When Ti4SiC2 (Cmcm) is calculated with DFT (r2SCAN), the elongation of the crystal's equilibrium form is 1.1, the flatness of the Wulff construction is 1.02, the fraction of the Wulff shape covered by the predominant {hkl} family is 52 %, the Wulff-averaged surface energy is 2.174 J/m^2, the formation energy of a 5 nm nanoparticle is -0.646 eV atom⁻¹ and the sphericity of the equilibrium crystal shape is 0.89.